Relaxed structures from a DFT study of the reaction O-ZrCl3* + H2O → O-ZrCl2(OH)* + HCl (co-reactant's ligand exchange; following O-H* + ZrCl4 → O-ZrCl3* + HCl; the grafted Zr is bonded to one O and one OH of the surface) on amorphous HfO2 with 6.7 OH per nm²

They can include metastable forms, forms that only their symmetry keeps from distorting, and reference structures, such as a clean host or a free molecule. Many lattices were held, and may come from another functional. Learned potentials proposed many of the starting structures, and made any amorphous part.

A slab (3 Cl, 15 H, 28 Hf, 64 O and 1 Zr atoms), relaxed in r2SCAN+rVV10 with the first 49 atoms held:
111
Lattice="11.0452 0 0 -0.3012 10.8186 0 0 0 30" pbc="T T F"
H 3.936 6.808 6
O 4.147 7.473 6.655
H 0.503 1.544 7.021
H 2.618 3.776 7.005
O 1.034 0.885 7.479
O 1.971 3.436 7.627
H 6.892 8.544 7.691
O 1.544 9.102 7.87
O 9.528 8.735 8.066
Hf 3.057 7.979 8.209
H 4.377 10.627 8.22
O 2.018 6.307 8.3
O 4.565 9.685 8.312
O 6.901 8.257 8.61
Hf -0.088 9.996 8.559
O 10.165 4.413 8.75
Hf 2.333 1.742 8.914
O 4.261 1.958 8.916
Hf 1.026 4.792 8.981
H 6.879 6.044 8.958
O 9.872 0.572 9.287
O 6.962 5.309 9.578
O 7.571 2.533 9.751
Hf 8.725 8.243 9.782
O 1.72 0.124 9.932
Hf 5.617 9.168 10.042
O 1.548 3.061 10.13
Hf 8.717 4.309 10.109
O 3.958 7.954 10.117
Hf 5.618 2.347 10.356
O 9.403 6.454 10.389
O 10.53 9.066 10.431
O 5.564 0.263 10.567
Hf 8.797 1.012 10.78
O 7.66 9.826 10.836
O 0.983 5.385 10.872
O 5.046 4.194 10.951
O 6.887 7.56 10.973
O 9.74 2.813 11.216
Hf 6.206 5.764 11.69
O 1.466 8.172 11.661
Hf 0.733 10.249 11.7
Hf -0.152 6.857 11.828
Hf 0.517 3.438 11.92
O 7.726 4.499 11.956
O 4.279 2.079 12.061
O 6.846 1.814 12.203
Hf 3.387 7.977 12.179
O 5.192 9.052 12.168
O 9.963 0.166 12.259
O 0.986 1.475 12.331
O 4.183 6.116 12.331
Hf 5.155 0.301 12.629
O 10.285 5.033 12.575
O 2.803 10.17 12.552
Hf 4.018 4.005 12.758
O 9.404 8.115 12.783
Hf 7.385 8.683 12.756
O 2.084 3.868 13.154
O 6.779 6.855 13.488
O 6.69 10.451 13.495
Hf 7.475 3.133 13.611
O 5.766 4.241 13.6
O 0.457 9.917 13.724
O 0.403 6.863 13.881
Hf 10.795 1.068 13.981
O 8.86 1.735 14.249
O -0.072 3.154 14.212
O 3.052 8.116 14.251
O 4.425 0.211 14.518
Hf 10.218 5.152 14.559
Hf 10.165 8.617 14.733
O 8.26 4.72 14.788
Hf 2.259 10.099 14.757
H 5.739 4.921 14.871
O 7.926 8.753 14.878
O 3.189 5.187 14.991
Hf 7.911 0.149 15.137
O 1.579 1.228 15.059
O 6.578 1.87 15.12
Hf 1.855 3.334 15.16
O 3.892 2.868 15.315
Hf 1.917 6.797 15.345
Hf 7.437 6.674 15.419
O 9.621 10.529 15.377
O 9.479 6.853 15.515
O 0.738 5.054 15.798
O 5.814 5.368 15.792
O 0.992 8.618 15.828
Hf 4.925 1.348 16.109
H 5.171 7.742 16.381
O 6.07 7.82 16.741
O 3.177 10.637 16.677
O 6.246 10.681 16.737
Hf 4.163 4.677 16.794
H 5.998 9.73 16.791
O 2.958 6.486 17.12
O 2.34 3.613 17.24
H 2.845 10.351 17.534
O 5.065 2.847 17.599
H 1.661 4.165 17.65
Cl 8.122 6.008 17.947
H 3.057 7.03 17.92
H 5.562 2.991 18.409
O 4.986 5.509 18.465
H 6.97 9.88 18.484
Zr 6.003 7.051 18.839
O 7.296 9.086 18.941
Cl 4.082 8.596 19.155
H 7.489 9.327 19.855
Cl 6.721 6.898 21.121

A slab (3 Cl, 15 H, 28 Hf, 64 O and 1 Zr atoms), relaxed in r2SCAN+rVV10 with the first 49 atoms held:
111
Lattice="11.0452 0 0 -0.3012 10.8186 0 0 0 30" pbc="T T F"
H 3.936 6.808 6
O 4.146 7.474 6.655
H 0.503 1.544 7.021
H 2.618 3.776 7.006
O 1.034 0.885 7.479
O 1.971 3.436 7.627
H 6.892 8.544 7.691
O 1.544 9.102 7.87
O 9.528 8.735 8.066
Hf 3.057 7.979 8.209
H 4.377 10.627 8.22
O 2.018 6.307 8.3
O 4.565 9.685 8.312
O 6.901 8.256 8.61
Hf -0.088 9.996 8.558
O 10.165 4.413 8.75
Hf 2.333 1.742 8.914
O 4.261 1.958 8.916
Hf 1.026 4.792 8.981
H 6.879 6.044 8.958
O 9.872 0.572 9.287
O 6.962 5.309 9.578
O 7.57 2.533 9.751
Hf 8.725 8.243 9.782
O 1.72 0.124 9.932
Hf 5.617 9.168 10.042
O 1.548 3.061 10.13
Hf 8.717 4.309 10.109
O 3.958 7.954 10.117
Hf 5.618 2.347 10.356
O 9.403 6.454 10.39
O 10.53 9.066 10.431
O 5.564 0.263 10.567
Hf 8.797 1.012 10.78
O 7.66 9.826 10.836
O 0.983 5.385 10.872
O 5.046 4.194 10.951
O 6.887 7.56 10.973
O 9.74 2.813 11.216
Hf 6.206 5.764 11.69
O 1.466 8.172 11.661
Hf 0.732 10.249 11.7
Hf -0.152 6.857 11.828
Hf 0.517 3.438 11.92
O 7.726 4.499 11.956
O 4.279 2.08 12.061
O 6.846 1.814 12.203
Hf 3.387 7.977 12.179
O 5.192 9.052 12.168
O 9.945 0.165 12.269
O 0.974 1.473 12.334
O 4.177 6.115 12.337
Hf 5.172 0.307 12.646
O 10.292 5.037 12.585
O 2.79 10.159 12.563
Hf 7.393 8.699 12.743
Hf 4.029 4.002 12.777
O 9.413 8.098 12.779
O 2.087 3.872 13.155
O 6.767 6.87 13.434
O 6.696 10.45 13.503
Hf 7.467 3.125 13.611
O 5.771 4.263 13.634
O 0.445 9.91 13.724
O 0.397 6.867 13.905
Hf 10.779 1.062 13.987
O -0.079 3.156 14.215
O 8.852 1.734 14.289
O 3.092 8.091 14.278
O 4.424 0.156 14.526
Hf 10.22 5.158 14.569
Hf 10.158 8.602 14.733
O 8.252 4.749 14.769
O 7.98 8.755 14.846
Hf 2.244 10.108 14.762
O 6.526 1.854 15.025
H 5.786 4.861 14.985
O 3.196 5.193 15.011
O 1.569 1.22 15.056
H 4.743 7.916 15.118
Hf 7.911 0.134 15.166
Hf 1.846 3.324 15.153
O 3.876 2.864 15.294
Hf 7.401 6.667 15.353
Hf 1.917 6.787 15.383
O 9.63 10.526 15.391
O 9.468 6.838 15.589
O 5.553 8.001 15.671
O 0.743 5.052 15.81
O 1.006 8.619 15.835
O 5.879 5.297 15.914
Hf 4.93 1.342 16.099
H 5.258 8.179 16.592
O 3.146 10.667 16.689
O 6.601 0.065 16.797
Hf 4.143 4.627 16.81
O 2.33 3.554 17.234
O 2.971 6.468 17.154
H 6.156 10.142 17.414
O 7.542 7.075 17.473
H 2.66 10.58 17.516
O 5.09 2.821 17.571
H 8.497 6.988 17.611
H 1.656 4.062 17.703
H 3.181 6.986 17.941
H 5.786 2.988 18.223
O 4.844 5.336 18.582
Cl 5.136 8.51 18.68
Cl 7.892 4.352 18.878
Zr 6.381 6.275 19.079
Cl 6.607 6.66 21.399

A slab (3 Cl, 13 H, 28 Hf, 63 O and 1 Zr atoms), relaxed in r2SCAN+rVV10 with the first 49 atoms held:
108
Lattice="11.0452 0 0 -0.3012 10.8186 0 0 0 30" pbc="T T F"
H 3.936 6.808 6
O 4.146 7.474 6.655
H 0.503 1.544 7.021
H 2.618 3.776 7.006
O 1.034 0.885 7.479
O 1.971 3.436 7.627
H 6.892 8.544 7.691
O 1.544 9.102 7.87
O 9.528 8.735 8.066
Hf 3.057 7.979 8.209
H 4.377 10.627 8.22
O 2.018 6.307 8.3
O 4.565 9.685 8.312
O 6.901 8.256 8.61
Hf -0.088 9.996 8.558
O 10.165 4.413 8.75
Hf 2.333 1.742 8.914
O 4.261 1.958 8.916
Hf 1.026 4.792 8.981
H 6.879 6.044 8.958
O 9.872 0.572 9.287
O 6.962 5.309 9.578
O 7.57 2.533 9.751
Hf 8.725 8.243 9.782
O 1.72 0.124 9.932
Hf 5.617 9.168 10.042
O 1.548 3.061 10.13
Hf 8.717 4.309 10.109
O 3.958 7.954 10.117
Hf 5.618 2.347 10.356
O 9.403 6.454 10.39
O 10.53 9.066 10.431
O 5.564 0.263 10.567
Hf 8.797 1.012 10.78
O 7.66 9.826 10.836
O 0.983 5.385 10.872
O 5.046 4.194 10.951
O 6.887 7.56 10.973
O 9.74 2.813 11.216
Hf 6.206 5.764 11.69
O 1.466 8.172 11.661
Hf 0.732 10.249 11.7
Hf -0.152 6.857 11.828
Hf 0.517 3.438 11.92
O 7.726 4.499 11.956
O 4.279 2.08 12.061
O 6.846 1.814 12.203
Hf 3.387 7.977 12.179
O 5.192 9.052 12.168
O 9.943 0.161 12.268
O 0.969 1.469 12.333
O 4.178 6.113 12.332
O 2.795 10.175 12.545
Hf 5.153 0.302 12.639
O 10.292 5.034 12.58
Hf 7.382 8.693 12.746
Hf 4.035 4.008 12.792
O 9.407 8.093 12.807
O 2.091 3.859 13.147
O 6.764 6.866 13.444
O 6.697 10.449 13.497
Hf 7.458 3.121 13.608
O 5.78 4.291 13.652
O 0.449 9.907 13.724
O 0.415 6.851 13.894
Hf 10.775 1.058 13.982
O -0.074 3.151 14.202
O 3.033 8.116 14.241
O 8.852 1.739 14.294
O 4.426 0.157 14.524
Hf 10.271 5.143 14.564
Hf 10.183 8.602 14.746
O 8.289 4.744 14.773
Hf 2.255 10.089 14.758
H 5.706 5.095 14.933
O 7.902 8.708 14.879
O 6.533 1.851 15.033
O 3.212 5.188 14.969
O 1.554 1.217 15.056
Hf 1.858 3.304 15.143
Hf 7.891 0.138 15.16
O 3.886 2.861 15.258
Hf 7.519 6.619 15.318
Hf 1.954 6.793 15.364
O 9.603 10.5 15.37
O 9.541 6.828 15.606
O 0.781 5.033 15.8
O 0.995 8.616 15.836
O 5.81 5.548 15.853
Hf 4.922 1.34 16.098
O 3.119 10.701 16.684
O 6.243 10.811 16.75
Hf 4.148 4.65 16.781
O 2.37 3.553 17.221
O 2.946 6.445 17.153
H 6.043 10.023 17.296
O 7.494 7.219 17.374
O 5.156 2.874 17.504
H 2.65 10.581 17.516
H 8.441 7.247 17.573
H 1.7 4.059 17.698
H 3.272 7.035 17.85
H 5.832 3.062 18.173
O 4.856 5.33 18.55
Cl 5.018 8.495 18.563
Cl 7.934 4.502 18.659
Zr 6.346 6.376 18.979
Cl 6.686 6.719 21.289

A slab (2 Cl, 14 H, 28 Hf, 64 O and 1 Zr atoms), relaxed in r2SCAN+rVV10 with the first 49 atoms held:
109
Lattice="11.0452 0 0 -0.3012 10.8186 0 0 0 30" pbc="T T F"
H 3.936 6.808 6
O 4.146 7.474 6.655
H 0.503 1.544 7.021
H 2.618 3.776 7.006
O 1.034 0.885 7.479
O 1.971 3.436 7.627
H 6.892 8.544 7.691
O 1.544 9.102 7.87
O 9.528 8.735 8.066
Hf 3.057 7.979 8.209
H 4.377 10.627 8.22
O 2.018 6.307 8.3
O 4.565 9.685 8.312
O 6.901 8.256 8.61
Hf -0.088 9.996 8.558
O 10.165 4.413 8.75
Hf 2.333 1.742 8.914
O 4.261 1.958 8.916
Hf 1.026 4.792 8.981
H 6.879 6.044 8.958
O 9.872 0.572 9.287
O 6.962 5.309 9.578
O 7.57 2.533 9.751
Hf 8.725 8.243 9.782
O 1.72 0.124 9.932
Hf 5.617 9.168 10.042
O 1.548 3.061 10.13
Hf 8.717 4.309 10.109
O 3.958 7.954 10.117
Hf 5.618 2.347 10.356
O 9.403 6.454 10.39
O 10.53 9.066 10.431
O 5.564 0.263 10.567
Hf 8.797 1.012 10.78
O 7.66 9.826 10.836
O 0.983 5.385 10.872
O 5.046 4.194 10.951
O 6.887 7.56 10.973
O 9.74 2.813 11.216
Hf 6.206 5.764 11.69
O 1.466 8.172 11.661
Hf 0.732 10.249 11.7
Hf -0.152 6.857 11.828
Hf 0.517 3.438 11.92
O 7.726 4.499 11.956
O 4.279 2.08 12.061
O 6.846 1.814 12.203
Hf 3.387 7.977 12.179
O 5.192 9.052 12.168
O 9.961 0.166 12.261
O 0.985 1.475 12.334
O 4.174 6.114 12.327
Hf 5.164 0.304 12.632
O 10.286 5.034 12.575
O 2.797 10.166 12.552
Hf 4.019 4.005 12.757
O 9.405 8.102 12.789
Hf 7.379 8.675 12.758
O 2.084 3.869 13.156
O 6.761 6.861 13.478
O 6.69 10.445 13.5
Hf 7.473 3.135 13.611
O 5.767 4.251 13.598
O 0.452 9.911 13.725
O 0.404 6.861 13.888
Hf 10.791 1.064 13.982
O -0.075 3.155 14.213
O 8.859 1.737 14.259
O 3.052 8.113 14.258
O 4.415 0.202 14.512
Hf 10.22 5.153 14.558
Hf 10.162 8.608 14.737
O 8.265 4.726 14.798
Hf 2.254 10.095 14.752
H 5.753 4.912 14.883
O 7.939 8.747 14.879
O 3.187 5.189 14.999
Hf 7.911 0.15 15.143
O 1.575 1.226 15.061
O 6.56 1.877 15.084
Hf 1.85 3.327 15.157
O 3.89 2.872 15.315
Hf 7.437 6.684 15.435
Hf 1.918 6.796 15.353
O 9.623 10.525 15.379
O 9.493 6.843 15.562
O 0.735 5.051 15.808
O 5.831 5.336 15.815
O 0.991 8.612 15.837
Hf 4.931 1.331 16.102
H 5.083 7.976 16.247
O 5.962 7.872 16.642
O 3.176 10.622 16.671
O 6.25 10.766 16.727
Hf 4.161 4.638 16.779
H 6.052 9.851 16.999
O 2.973 6.474 17.137
O 2.327 3.599 17.24
H 2.796 10.398 17.527
O 5.034 2.81 17.599
H 1.651 4.158 17.642
O 7.752 6.483 17.568
H 3.043 7.004 17.944
H 8.621 6.34 17.95
H 5.493 2.932 18.435
O 5.012 5.407 18.485
Zr 6.002 6.987 18.633
Cl 4.279 8.652 19.188
Cl 7.295 7.039 20.644

A slab (2 Cl, 14 H, 28 Hf, 64 O and 1 Zr atoms), relaxed in r2SCAN+rVV10 with the first 49 atoms held:
109
Lattice="11.0452 0 0 -0.3012 10.8186 0 0 0 30" pbc="T T F"
H 3.936 6.808 6
O 4.147 7.473 6.655
H 0.503 1.544 7.021
H 2.618 3.776 7.005
O 1.034 0.885 7.479
O 1.971 3.436 7.627
H 6.892 8.544 7.691
O 1.544 9.102 7.87
O 9.528 8.735 8.066
Hf 3.057 7.979 8.209
H 4.377 10.627 8.22
O 2.018 6.307 8.3
O 4.565 9.685 8.312
O 6.901 8.257 8.61
Hf -0.088 9.996 8.559
O 10.165 4.413 8.75
Hf 2.333 1.742 8.914
O 4.261 1.958 8.916
Hf 1.026 4.792 8.981
H 6.879 6.044 8.958
O 9.872 0.572 9.287
O 6.962 5.309 9.578
O 7.571 2.533 9.751
Hf 8.725 8.243 9.782
O 1.72 0.124 9.932
Hf 5.617 9.168 10.042
O 1.548 3.061 10.13
Hf 8.717 4.309 10.109
O 3.958 7.954 10.117
Hf 5.618 2.347 10.356
O 9.403 6.454 10.389
O 10.53 9.066 10.431
O 5.564 0.263 10.567
Hf 8.797 1.012 10.78
O 7.66 9.826 10.836
O 0.983 5.385 10.872
O 5.046 4.194 10.951
O 6.887 7.56 10.973
O 9.74 2.813 11.216
Hf 6.206 5.764 11.69
O 1.466 8.172 11.661
Hf 0.733 10.249 11.7
Hf -0.152 6.857 11.828
Hf 0.517 3.438 11.92
O 7.726 4.499 11.956
O 4.279 2.079 12.061
O 6.846 1.814 12.203
Hf 3.387 7.977 12.179
O 5.192 9.052 12.168
O 9.952 0.169 12.266
O 0.979 1.476 12.335
O 4.182 6.117 12.334
Hf 5.164 0.303 12.637
O 10.29 5.036 12.578
O 2.795 10.177 12.551
Hf 4.024 4.001 12.766
O 9.406 8.11 12.786
Hf 7.384 8.688 12.756
O 2.084 3.884 13.152
O 6.788 6.854 13.484
O 6.691 10.453 13.504
Hf 7.47 3.128 13.605
O 5.774 4.265 13.601
O 0.446 9.918 13.725
O 0.401 6.866 13.893
Hf 10.785 1.066 13.984
O -0.077 3.156 14.205
O 3.025 8.119 14.244
O 8.852 1.73 14.282
O 4.432 0.157 14.527
Hf 10.233 5.152 14.562
Hf 10.157 8.614 14.735
O 8.278 4.709 14.777
Hf 2.25 10.095 14.755
H 5.725 4.946 14.883
O 7.92 8.749 14.862
O 6.528 1.859 15.034
O 3.179 5.212 15.004
O 1.567 1.233 15.058
Hf 1.847 3.336 15.148
Hf 7.902 0.147 15.161
O 3.885 2.89 15.257
Hf 7.473 6.629 15.393
Hf 1.916 6.812 15.362
O 9.611 10.524 15.386
O 9.495 6.849 15.553
O 0.744 5.05 15.807
O 5.808 5.392 15.805
O 0.984 8.633 15.839
Hf 4.904 1.37 16.076
O 3.138 10.691 16.683
O 6.571 0.059 16.8
Hf 4.148 4.691 16.79
H 5.962 8.402 16.758
O 6.579 7.696 16.99
O 2.345 3.589 17.228
O 2.948 6.495 17.154
H 6.145 10.268 17.544
H 2.669 10.579 17.515
O 5.057 2.86 17.557
H 1.661 4.127 17.645
H 3.106 7.032 17.939
Cl 8.19 5.519 17.966
H 5.583 2.996 18.35
O 4.911 5.415 18.534
Zr 6.21 6.73 18.9
Cl 4.819 8.813 19.094
O 6.718 6.632 20.757
H 7.097 6.888 21.596
